Formula	Case	Method	Remark	lg(r/s⁻¹) per free surface site, gas → TS, 1 Torr, 400 °C	lg(r/s⁻¹) per free surface site, gas → TS, 1 Torr, 600 °C	lg(r/s⁻¹) per free surface site, gas → TS, 1 Torr, 800 °C	lg(r/s⁻¹) per free surface site, gas → TS, 1 Torr, 1000 °C
hydrogen-passivated (2×1) reconstruction of the silicon (001) surface, outside the reaction site	reaction GeH4(g) → GeH3* + H* (dissociative adsorption) at neighbouring atoms of two dimers in one row (bare Si and bare Si), 2.36 nm² surface cell	transition-state theory on RPBE//r²SCAN+rVV10	r2SCAN+rVV10 missed its lab check on barriers; the saddle may be that of another motion	2.3	2.5	2.7	2.8